- HfNi2Si2/aluminum nitride (10-10) interface: r2SCAN areal energy density of the interface 2.14 J/m²